Simulation summary

[PBEsol] Li2MnBr2Cl2 [Pmm2]: formation energy from the elements = -1.4 eV per atom